- AlAsSZn (space group R3m, No. 160), vacant Zn site: HSE (remark: further charges may be stable) E(1-/2-) - E<sub>VBM</sub> 0.91 eV, E<sub>CBM</sub> - E(1-/2-) 1.36 eV